HSE06 gives Y at the Ba position in BaPtGaSn<sub>2</sub> (I4mm) (1 in 5) a substitution energy of 0.4 eV.
r²SCAN+D3(BJ) predicts that the neutral H interstitial in ordered Hf<sub>0.75</sub>Zr<sub>0.25</sub>Se<sub>1.5</sub>Te<sub>0.5</sub> (P2/m) (24-atom cell, from the pure elements) has a formation energy of 0.9 eV.